DFT results

TeSeO in P-1, No. 2 | r²SCAN+rVV10 | net spin moment: 0.00 μB/atom
CuSc3O5 in Pmn21, No. 31 | r²SCAN | net spin moment: 0.00 μB/atom
ZnSi2O5 in Cmme, No. 67 | r²SCAN | net spin moment: 0.00 μB/atom
Nb2V4InSn in P4/mmm, No. 123 | r²SCAN | net spin moment: 0.00 μB/atom
LaScHfO5 in Cc, No. 9 | r²SCAN | net spin moment: 0.00 μB/atom
Co3MnF12 in P-1 | r²SCAN+U | net spin moment: 0.38 μB/atom
CoPdZrO6 in P42nm | r²SCAN+U | net spin moment: 0.00 μB/atom
Cd2Sc2O5 in P-1 | r²SCAN | net spin moment: 0.00 μB/atom
Ti2MnFe3 in R-3m, No. 166 | r²SCAN | net spin moment: 1.14 μB/atom
Sc2MnAlBi in Cmcm, No. 63 | r²SCAN+rVV10 | net spin moment: 0.00 μB/atom
ScTiSbO6 in Pnc2 | r²SCAN+rVV10 | net spin moment: 0.00 μB/atom
LaTaCuSi in I41/amd, No. 141 | r²SCAN | net spin moment: 0.00 μB/atom
RbSbO3 in R-3, No. 148 | r²SCAN | net spin moment: 0.00 μB/atom
Y2Si in P-62m, No. 189 | r²SCAN | net spin moment: 0.66 μB/atom
CuPI5 in P3, No. 143 | HSE06+D3 | net spin moment: 0.00 μB/atom
InWO in P-3, No. 147 | r²SCAN | net spin moment: 0.00 μB/atom